Calculated properties

With LDA, we obtain for a sheet of VSnS4 (C2/m) (2 layers) a work function of 6.2 eV.

With GGA-PBE, we obtain for the (001) surface of orthorhombic NiSi (nickel monosilicide) (Pmmn) (9.4 Å film) a work function of 4.6 eV. In the lab, NiSi (Pnma) shows a work function of 4.84 eV.